DFT results

boron nitride in P-6m2, two-dimensional crystal, 3 monolayers | rev-vdW-DF2 | mean distance to the nearest neighbour 1.450 Å | height between the outermost atoms 6.540 Å | mean spacing of the layers 3.269 Å
Cd1 P1 Se3 in R-3, two-dimensional crystal, 1 ML | SevenNet-0+D3(BJ) (machine-learned potential) | cleavage energy 0.3 J/m2